Within DFT-LDA, a N_S center in a sheet of Pt3SSe5 (1-in-4 replacement) is found to have a net spin magnetization integrated over the cell of 1 μB and a max. atomic spin moment ms of 0.675 μB.

tetragonal MnFeGe4 (1 0 0) (space group #97) (8.8 Å thick film) was studied in GGA-PBEsol, where its D(E) averaged from about 0.2 eV below to about 0.2 eV above EF equals 0.714 states/eV per atom, its degree of spin polarisation around EF equals -23.30 % and its max. atomic spin moment ms equals 2.471 μB.

Within GGA-PBEsol, trigonal InGa5N6 (10-10) (space group #157) (4.9 Å thick film) is found to have an avg. NN distance rNN of 1.887 Å, a height difference between the highest and lowest nuclei in the film of 3.607 Å and a shortest nearest-neighbor distance of 1.836 Å.

The (001) surface of AgO4I (space group I41/a) (11.7 Å film) was studied in GGA-PBE (remark: doubtful: it includes the strain energy of another functional's geometry), where its surface energy per unit area equals 0.1 J m-2.